Crystal & Space group & Case & Theory & Result \\
\hline
BiSb3O8 & C2 & (001) biaxial strain, ε = +2% & r²SCAN & distance from oxygen to the furthest atom in its first coordination sphere 2.214 Å; εzz (z normal to the (001) plane) -1.569 % \\
magnesium metasilicate post-perovskite & - & - & HSE06 & distance from oxygen to the furthest atom in its first coordination sphere 1.799 Å \\